Computed values

Calculations on the gas-phase reaction TaCl5(NH3) → TaCl5 + NH3 with a collision-limit estimate on ωB97M(2)//PBE0-D3(BJ) (remark: not checked against measurements) yield an upper bound on log10(k∞/s⁻¹) at 200 °C of 4.8, an upper bound on log10(k∞/s⁻¹) at 300 °C of 7.0 and an upper bound on log10(k∞/s⁻¹) at 400 °C of 8.6.
With PBEsol + Boltzmann transport with a constant mean free path, we obtain for Nb₂OsB₂ [P4/mnc, No. 128] (r2SCAN structure) (remark: the same calculation in r2SCAN missed its lab check) an apparent Hall density at T = 295 K based on the magnitude of the average RH of 3.89 ×10²² cm⁻³ and a Hall mobility at 295 K divided by the mean free path in nm of 0.928 cm² V⁻¹ s⁻¹.
With DFT-LDA, we obtain for a (001) superlattice of rutile TiO2 and SiO2 (3 and 1 cation planes in turn, stress-free, space group Amm2, the ideal rutile cell's axes a ≤ b) (remark: not checked against measurements; the cell is polar, so this may be a frozen ferroelectric's response; undoped rutile TiO2 comes out much too soft) an ionic polarisation using formal charges of 20.3 μC/cm².
Calculations on the Σ3 (77-5)/(-1 -1 11)[1-10] asymmetric tilt grain boundary in fcc Rh with LAK + Landauer transport (remark: the same calculation in r2SCAN missed its lab check) yield an area-specific resistance of 0.333 fΩ m², a mean electron reflection probability for incidence from the (775̄) grain of 41.8 %, a mean electron reflection probability for incidence from the (1̄ 1̄ 11) grain of 45.4 % and a conductance per area from the Landauer formula of 1.311 ×10¹⁵ S/m².
Calculations on tBuNH2 adsorbed on bare Mo(110) (coverage 0.89 per nm², intact) with r2SCAN+rVV10 (remark: this method missed its lab check) yield an energy of adsorption, negative when adsorption is favorable of -1.49 eV.
With r2SCAN meta-GGA, we obtain for an O atom (neighbours Ga at 1.84 Å (which has 3 O), Ga at 1.85 Å (4 O), Zn at 1.98 Å (4 O); 3.17 Å from the defect) at an O vacancy (charge +1; the missing O was bonded to 2 Ga and 1 Zn; nearest metals Zn at 1.8 Å, Ga at 1.8 Å, Ga at 2.3 Å, Zn at 3.5 Å and In at 3.6 Å) in amorphous In-Ga-Zn oxide (In:Ga:Zn = 1:4:1) (remark: a learned potential made the glass; this form is never the stable one in HSE06) an atomic s spin population ρs in the PAW sphere of 0.005 electrons and a p component of the local spin magnetization in the PAW sphere of 0.076 electrons.
Calculations on the asymmetric 61.9° grain boundary (1 -5 5)/(-7 -1 1) (Σ17) in L12 Zr3Al with DFT (PBEsol) (remark: not checked against measurements; may depend on the cell's size) yield a grain boundary energy of 0.73 J m⁻².
Calculations on the gas-phase ion-pair formation e⁻ + WO2H(OiPr) → W(O)H(OiPr)⁺ + O⁻ + e⁻ with r2SCAN-D4//ωB97X-D3(BJ) (remark: not checked against measurements) yield a thermodynamic threshold (T = 0 K) of 13.58 eV.
With rev-vdW-DF2, we obtain for Al(hfac)Cl adsorbed on Al-terminated θ-CuAl2(001) (hfac: hexafluoroacetylacetonate) a length of the longest C-C bond within the adsorbed species of 1.52 Å and a d_max(C-F) within the adsorbate of 1.36 Å.
Calculations on the Al(CH₃)₃/NiAl(110) adsorption system (Al/Ni-terminated, 5.3 CH₃/nm² preadsorbed) (0.94 nm² cell) with RPBE//rev-vdW-DF2 (remark: the same calculation in rev-vdW-DF2 missed its lab check on clean surfaces) yield an Ead (negative = bound) of 0.46 eV and a change in adsorption energy relative to the clean surface (positive = weaker binding) of 0.41 eV.
Calculations on hydrogen abstraction from H₂O* by acac*, yielding OH* and Hacac*, on Ir(211) (Hacac: acetylacetone (enol), acac: acetylacetonate) with r2SCAN+rVV10//rev-vdW-DF2 (remark: the same calculation in rev-vdW-DF2 missed its lab check) yield an activation energy relative to the separately adsorbed reactants of 0.31 eV.
Calculations on a pair made of a N-for-As substitution and a Si-for-As substitution in ZB gallium(III) arsenide (charge -1, atom: Si with 4 Ga at 2.37 to 2.42 Å, part of the defect) with r2SCAN ΔSCF (remark: such values missed their lab check; one k-point can split like atoms by about 0.3 eV; the frozen core may make Si's shifts 10 to 20% too large) yield a Si 2p core-level shift with respect to Si_Ga in the +1 charge state of -2.94 eV, an initial-state contribution to the Si 2p core-level shift relative to substitutional Si on the Ga site in charge state +1 of -2.85 eV and a final-state relaxation contribution to the Si 2p BE shift (reference: Si on the Ga sublattice at charge +1) of -0.09 eV.
With LAK ΔSCF on r2SCAN geometries, we obtain for an O atom (neighbours Zn at 1.96 Å (which has 4 O), In at 2.02 Å (5 O), In at 2.14 Å (6 O)) in amorphous In-Zn-O with In:Zn = 1:1 (defect-free, quenched sample 1) (remark: not checked against measurements; a learned potential made the glass) an EB(O 1s) − ⟨EB(O 1s, defect-free film)⟩ of -0.29 eV.
Calculations on gaseous SnH3(SiH3) with PBE0-D3(BJ) yield a r(Sn-H) between the central atom and the ligand of 1.709 Å, a r(Sn-Si) between the central atom and the ligand of 2.561 Å, an IAO net atomic charge on the central tin atom of 0.43 e and a Bader partial charge on the Sn centre of 1.07 e.
With transition-state theory on optB88-vdW//r2SCAN+rVV10, we obtain for the reaction O-H* + GaMe3 → O-GaMe2* + CH4 (GaMe3 = trimethylgallium) on amorphous SiO2 with 4.1 OH per nm² (1.45 nm² cell, gas at 10 Pa) (remark: r2SCAN+rVV10 missed its lab check on sticking probabilities; one patch of a glass that a learned potential made; the slab has a lower form) an activation energy for reaction out of the adsorbed state from the Arrhenius equation at 250 °C of 0.16 eV, a log10 k_fwd (k_fwd in s⁻¹, adsorbed reactant) at 250 °C of 11.1, a lg(k_rev/s⁻¹), T = 250 °C of -1.6 and a log10 of the reactive uptake coefficient at 250 °C of -0.7.
With harmonic transition-state theory on RPBE//rev-vdW-DF2, we obtain for the decomposition of surface-bound CH₃C(CH₃)N to surface-bound CH₃C(CH₂)N and hydrogen adatom on Ni(111) a log10 of the rate constant of the forward reaction in s⁻¹ at 200 °C of 2.4, a log10 of the rate constant of the forward reaction in s⁻¹ at 300 °C of 4.2, a log10 of the rate constant of the forward reaction in s⁻¹ at 400 °C of 5.4 and a log10(k_rev/s⁻¹) at 300 °C, per site at unit coverages of 7.3.
With ωB97M-V//ωB97X-D3(BJ), we obtain for gaseous SiEt2 (name: diethylsilicon) a positive-ion energy change on relaxing from the neutral's geometry of -0.45 eV and an energy of the relaxed anion relative to the anion at the neutral geometry of -0.11 eV.
With PBE0-D3(BJ)//ωB97X-D3(BJ), we obtain for the gas-phase dissociative electron attachment e⁻ + PMe → P⁻ + CH3 (remark: not checked against measurements) a thermodynamic threshold (T = 0 K) of 2.05 eV.
Calculations on a C interstitial defect in Al₅Mo [R3̄c, No. 167] with r2SCAN + defect scattering theory (remark: not checked against measurements) yield a direction-averaged residual resistivity per atomic percent in the dilute limit of 23.1 μΩ cm per at.%, an a-axis residual resistivity per atomic percent in the dilute limit of 25.8 μΩ cm per at.% and a Δρ0,c per at.% in the dilute limit of 17.7 μΩ cm per at.%.
With RPBE, we obtain for a regular Si-Si bond near the interface of SiO2 on Si0.75Ge0.25(001) strained to Si (1.6 Å into the Si0.75Ge0.25 from interface 1, total charge 0, reaction: Si-Si + H2 → Si-H + H-Si) (remark: one path at one site in one model; the reactants have a lower arrangement; not checked against measurements) an energy barrier from the initial state to the transition state of 1.45 eV and a total-energy change from initial to final state of 0.08 eV.
With transition-state theory with Eckart tunneling on r2SCAN-D4//ωB97X-D3(BJ), we obtain for the gas-phase reaction Si(CH3)3(NHSi(CH3)3) + HOSiH2OSiH2OH → Si(CH3)3(OSiH2OSiH2OH) + Si(CH3)3(NH2) (path: proton relay through the neighboring OH; second reactant: a molecular model of a pair of neighbouring silanols; surface modeled: silica) (remark: not checked against measurements; the direct proton transfer may be lower; part of the path wasn't followed, so the barrier may be higher) a log10 k at 100 °C (high-pressure limit, k in cm³ molecule⁻¹ s⁻¹) of -25.8, a log10 k at 200 °C (high-pressure limit, k in cm³ molecule⁻¹ s⁻¹) of -24.2, a log10 k at 300 °C (high-pressure limit, k in cm³ molecule⁻¹ s⁻¹) of -23.2 and a log10 k at 400 °C (high-pressure limit, k in cm³ molecule⁻¹ s⁻¹) of -22.4.
Calculations on OH adsorbed on Si(100)-(2×1), with one H on each dimer atom (coverage 0.85 per nm², intact) with r2SCAN+rVV10 (remark: a bond of the surface opens) yield an adsorption-induced vacuum level shift of -0.17 eV and a magnitude of the net Hirshfeld spin moment on the adsorbate of 0.01 μ_B.
Calculations on a surface W atom (bonded to 10 W, and to F of the adsorbate; 0.1 Å above the adsorbate-free surface's top heavy atom; one of 4 alike) beside reacted F2 (split into 2 × F (on W)) on bare W(110) (coverage 0.88 per nm²) with PBEsol ΔSCF on r2SCAN+rVV10 geometries (remark: its lab check passed, but had no case like this; other products may be lower) yield a W 4f7/2 core-level binding energy relative to EF (calibrated against one experimental peak) of 31.44 eV and a XPS chemical shift of W 4f7/2 from the substrate component of 0.05 eV.
With PBEsol on HSE06 geometries, we obtain for a pair made of a Ge-for-Al substitution and a missing Al atom in corundum (aluminium oxide) (charge +1, spin 3/2, about C3 symmetry, nucleus: Al with 6 O at 1.84 to 1.99 Å, 1.87 Å from the atom with the most spin, mean of 3 alike) (remark: a state with opposed spins is lower; the ground state is unsure; the isotropic part lacks core polarization) an a_iso(²⁷Al) of -5.83 MHz and a b(²⁷Al) = (A∥ − A_iso)/2 of 0.33 MHz.
With HSE06 hybrid DFT, we obtain for a pair made of an Al-for-Si substitution and a missing N atom in beta-trisilicon tetranitride (charge +1, spin 1/2, on the N site with 3 Si at a mean 1.73 Å, about Cs symmetry, nucleus: N with 2 Si at 1.72 Å and 1 Al at 1.77 Å, 3.21 Å from the atom with the most spin) (remark: this charge is never the stable one) an integrated p spin density inside the atomic PAW sphere of 0.011 electrons.
With HSE06 hybrid DFT, we obtain for substitutional defect Sn_Se in an unsupported InSe sheet one monolayer thick (remark: such sites, shapes and spins missed their lab check) a total spin moment, charge state -2 of 0.0 μ_B, a shortest Sn–In interatomic distance at charge -2 of 2.82 Å and a Bader charge of the Sn atom in charge state -2 of -0.05 e.
With RPBE, we obtain for rocksalt titanium monocarbide [Fm3̄m, No. 225] (remark: not checked against measurements) a ρ₀λ product (constant mean free path approximation) of 23.5 ×10⁻¹⁶ Ω m².
With RPBE//rev-vdW-DF2, we obtain for SiOCH₃* dissociation to CH₃O* + Si* at the Si-terminated TaSi₂(101̄2) surface an activation energy from the adsorbed reactant of 0.97 eV.
Calculations on the gas-phase dissociative electron attachment e⁻ + PH(iPr) → P(iPr) + H⁻ with r2SCAN-D4//ωB97X-D3(BJ) (remark: not checked against measurements) yield a thermodynamic threshold (T = 0 K) of 2.51 eV.
Calculations on the reaction O-H* + HfCp(NMe2)3 → O-Hf(C5H5)(NMe2)2* + HNMe2 (HfCp(NMe2)3 = (cyclopentadienyl)tris(dimethylamido)hafnium) at a full inhibitor layer of isopropanol (bound by iPrOH + OH* → C3H7O* + H2O; 5.0 per nm²), less one molecule per cell, on non-crystalline HfO₂ with 6.7 surface OH groups per square nanometer (1.19 nm² cell, gas at 10 Pa) with transition-state theory on rev-vdW-DF2//r2SCAN+rVV10 (remark: not checked against measurements; from a constrained structure, not a true saddle; one patch of a glass that a learned potential made; the final products' energy is unknown; with estimated vibrations) yield a log10 of the net rate per site in s⁻¹ at 150 °C, ignoring competing reactions of -52.8, a log10 of the net rate per site in s⁻¹ at 250 °C, ignoring competing reactions of -44.1 and a log10 of the net rate per site in s⁻¹ at 350 °C, ignoring competing reactions of -38.2.
Calculations on a missing O atom in sinoite (disilicon dinitride oxide) (net spin 0 μB at charge +2 and 1 μB at charge +1) with HSE06 hybrid DFT (remark: one charge is never the lowest (negative U); from an extrapolated curve; such barriers missed their lab check, and real ones can be far lower) yield a ΔEb for electron capture, q = +2 (classical, from potential energy curves along the configuration coordinate) of 0.80 eV.
Calculations on a surface Al atom (bonded to 8 Al, and to Mo of the adsorbate; level with the adsorbate-free surface's top heavy atom; one of 2 alike) beside the adsorbed product of the step MoCl5 → MoCl4* + Cl* on pristine Al(111) (coverage 0.91 per nm²) with r2SCAN ΔSCF on r2SCAN+rVV10 geometries (remark: its lab check passed, but had no case like this; the product may have lower forms) yield an Al 2p3/2 core-level binding energy relative to EF (calibrated against one experimental peak) of 72.54 eV, a XPS chemical shift of Al 2p3/2 from the substrate component of -0.11 eV, an Al 2p3/2 initial-state shift vs. the substrate line of -0.17 eV and a final-state relaxation term in BE(Al 2p3/2) − BE(substrate Al 2p3/2) of 0.06 eV.